Computed values

MgZnSn4O10 (Amm2) was studied in DFT-PBEsol (remark: doubtful), where its directional harmonic mean hole mass ⟨1/m_h*⟩⁻¹ equals 1.594 m_0.